At the hybrid DFT (HSE06) level, a random alloy of PtS0.743Se1.257 [P-3m1] shows a smallest vertical energy gap at the Brillouin-zone points calculated of 1.20 eV.
According to hybrid DFT (HSE06), a random alloy of SnTe0.519Se1.481 [P-3m1] has a smallest vertical energy gap at the Brillouin-zone points calculated of 1.63 eV.